Simulation summary

hexagonal Al3Zn (P63/mmc) / DFT (r2SCAN) (remark: doubtful: it includes the strain energy of another functional's geometry) / mixing energy relative to Al and Zn in the P63/mmc structure 58.51 meV/atom
hexagonal HfMoP (10-10) surface (P-62m), slab thickness = 12.0 Å / DFT-PBEsol (remark: doubtful: the k-mesh, or the interpolation on it, may be too coarse) / density of states N(E) averaged over approximately EF ± 0.2 eV 0.553 states/eV per atom
monoclinic ordered Sn0.75Ge0.25S2 (P2/m) / r2SCAN+D3(BJ) / conduction-band effective mass 0.57 m0
zinc-blende magnesium selenide (F-43m), indium dopant on a magnesium site, sublattice concentration 1/27 / PET-OMat-S (machine-learned potential) / ΔE_sub 1.93 eV
hexagonal magnesium sulfide (MgS) (P63mc), (10-10)-oriented surface, slab thickness = 3.4 Å / HSE06@PBE / calculated Eg 4.61 eV
SbI3Cl3F5 (P1) / PBE0 / calculated Eg 3.42 eV
cubic cobalt (Co) (Fd-3m), (111)-oriented surface, slab thickness = 13.2 Å / MACE-MPA-0 (machine-learned potential) / surface energy γ 2.45 J/m² [measured: Co (Fm-3m): mean surface energy 1.95 J/m² (solid-vapour, near melting point)]
monoclinic TaW6 (001) surface (C2/m), slab thickness = 7.0 Å / PET-MAD-S 1.6 (machine-learned potential) / surface energy γ 3.93 J/m²
rhombohedral SiC3 (R3m), neutral carbon-site vacancy (next to 4 C), -0.75% equibiaxial strain in (0001) ∥ cubic {111}, supercell size: 28 atoms / PBE+D3 / calculated widest band gap in the vicinity of the Fermi level 0.583 eV / calculated electronic gap between occupied and empty levels 0.000 eV
tetragonal Mg7La (P4/mmm), neutral magnesium-site vacancy (site 3 of 4), (001) biaxial strain ε = +2%, 64-atom cell, La-rich limit / DFT (r2SCAN) (remark: doubtful: it includes the strain energy of another functional's geometry) / E_form 0.26 eV
monoclinic LiBiCl4 (C2/m), atomically thin sheet, 1L / PBE+D3 / calculated smallest direct gap 3.189 eV
delta′-dititanium nitride (001) surface, slab thickness = 11.0 Å / PET-OMat-S (machine-learned potential) / surface energy γ 1.84 J/m²
L12 PtAu3 (Pm-3m) / DFT (r2SCAN) (remark: doubtful) / density of states N(E) averaged over approximately EF ± 0.4 eV 0.376 states/eV per atom
Sc2InN3 (Immm) / DFT (LDA) / calculated Eg 1.02 eV
wurtzite mercury telluride (11-20) surface, slab thickness = 11.5 Å / DFT-PBEsol / surface energy γ 0.15 J/m²
WC-type chromium monocarbide (11-20) surface, slab thickness = 4.0 Å / MACE-MPA-0 (machine-learned potential) / surface energy γ 3.11 J/m²
rock-salt cesium chloride (Fm-3m), neutral cesium-site vacancy, in the cesium-rich limit, using a cell of 32 atoms / DFT-PBEsol / E_form 5.21 eV
tetragonal ReMoO6 (P4/mmm) / DFT-PBEsol / volume 13.4 Å3/atom
orthorhombic Th2Al5Pt (Amm2) / MACE-MPA-0 (machine-learned potential) / ΔHf -0.60 eV/atom
WGeSi (Cmcm) / DFT (LDA) / density of states N(E) averaged over approximately EF ± 0.2 eV 0.180 states/eV per atom
hexagonal ordered GaTe0.5Se0.5 (P63mc), atomically thin sheet, 1L / PBE+D3 (remark: doubtful) / conduction band minimum below the vacuum level 3.80 eV
InBP2 (R3m), (11-20) surface, 7.3 Å film / DFT (LDA) / valence band maximum below the vacuum level 5.21 eV
ZnS (Cm), neutral S interstitial, 30-atom cell, Zn-rich / DFT-PBE (remark: doubtful: it includes the strain energy of another functional's geometry) / E_form 4.28 eV
monoclinic TaSnSe4 (P2/m), atomically thin sheet, 2 layers thick / DFT (LDA) / WF 5.58 eV
orthorhombic dimolybdenum carbide (010) surface, slab thickness = 9.1 Å / DFT-PBE / mean distance to the closest neighbouring atom 2.080 Å / z_max − z_min of the slab's atomic positions 7.655 Å / smallest interatomic separation 2.031 Å
orthorhombic Mg2SnS3 (Immm), neutral sulfur-site vacancy (site 1 of 2), 30 atoms/cell / DFT (r2SCAN) / average nearest-neighbor outward relaxation at the defect site 0.034 Å / maximum host-atom displacement 0.404 Å
tetragonal RuNiAl3 (I4mm) / DFT-PBEsol / density of states N(E) averaged over approximately EF ± 0.2 eV 0.312 states/eV per atom / GH 91.74 GPa / polycrystalline Young's modulus (Hill) 233.3 GPa / stiffness matrix element C11 265.2 GPa / stiffness matrix element C12 141.8 GPa / stiffness matrix element C13 111.5 GPa
monoclinic HfSnO4 (001) surface (P21/c), slab thickness = 8.1 Å / PBE0@PBE / calculated Eg 4.63 eV
Al3PAs2 (I-4m2) / PET-OMAD-S (machine-learned potential) (remark: without LO-TO splitting) / ω_max(Γ) 420 cm^-1
orthorhombic NbPt2Al3 (110) surface (Pmc21), slab thickness = 11.2 Å / DFT-PBEsol (remark: doubtful: it includes the strain energy of another functional's geometry) / surface energy γ 2.03 J/m²
TiSiO4 (Cmmm) / DFT-PBEsol / ΔHf -2.86 eV/atom
CuZr2Sb3 (P-4m2), neutral Sb vacancy (5-fold site), 24-atom cell, from the pure elements / DFT (r2SCAN) (remark: doubtful: it includes the strain energy of another functional's geometry) / E_form 2.61 eV